TiZrPb2O6 in Pmm2 by DFT (PBEsol) → a 4.008 Å, unit-cell edge length b 7.933 Å, lattice parameter c 4.274 Å, ρ_calc 7.937 g/cm3, average nearest-neighbour interatomic distance 2.033 Å, shortest Zr–neighbor distance in the first coordination shell 1.963 Å